Calculated properties

formula; space group; method; remark; ΔH_mix relative to Cd2Sn2Se3Te (P4mm) and Cd2Sn2S3Te (P4mm) [meV per atom]
Cd4Sn4SeS5Te2; I4mm, tetragonal; SevenNet-l3i5 (machine-learned potential); doubtful: the cell and its end members may not have kept one structure; 2.785
Cd2Sn2SeS2Te; P4mm, tetragonal; SevenNet-l3i5 (machine-learned potential); -; 4.719